Simulation summary

According to MACE-MPA-0 (machine-learned potential), Ga5Al2P2As5 (R3m) has a volume per atom of 22.8 Å3/atom.